Simulation summary

| formula | space group | functional | result |
|---|---|---|---|
| Ca3 In2 N4 | #15 | r2SCAN shifted to the HSE06 gap | refractive index at 589 nm (at 17° from a) 2.68; refractive index at 589 nm (along b) 2.75; refractive index at 589 nm (at 17° from c) 2.82 |
| In2 Ir1 Mg1 O6 | #146 | r2SCAN shifted to the HSE06 gap | refractive index at 589 nm (across c) 1.90; refractive index at 589 nm (along c) 2.59 |
| SrAu2GeS4 | I222 | r2SCAN+rVV10 shifted to the HSE06 gap | refractive index at 589 nm (along a) 2.82; refractive index at 589 nm (along b) 2.64; refractive index at 589 nm (along c) 2.77 |
| Ba1 Br1 Se1 Tl1 | #166 | r2SCAN+rVV10 shifted to the HSE06 gap | refractive index at 589 nm (across c) 2.53; refractive index at 589 nm (along c) 2.52 |